{"compound": "Pd3NiMn2Ge3", "space_group": "Amm2, orthorhombic", "method": "WC", "remark": "doubtful: it includes the strain energy of another functional's geometry", "enthalpy of mixing ΔH_mix from the P-62m end members MnPdGe and NiPdGe [meV/atom]": 28.84}